DFT results

- ordered Hg0.6Zn0.4Se (Cm, monoclinic), Ag_Hg defect (site 2 of 3), sublattice concentration 1/9: MS-B86bl (remark: doubtful: the moment doesn't fit the electron count, so bands are partly filled on this k-mesh) net spin moment of the cell 0.555 μB, largest spin moment on one atom 0.063 μB
- CsLi2BaBr5 (P4/mmm, tetragonal), S_Br defect (6-fold site), sublattice concentration 1/20: PBEsol net spin moment of the cell 1 μB, largest spin moment on one atom 0.581 μB
- Cs2MnCl6 (Fm-3m, cubic), neutral Mn_i defect, calculated in a cell of 36 atoms: vdW-DF-cx net spin moment of the cell 19 μB, largest spin moment on one atom 4.014 μB
- double perovskite MgLa2GeO6, Mo_Mg defect, sublattice concentration 1/4: PBEsol net spin moment of the cell 2 μB, largest spin moment on one atom 1.118 μB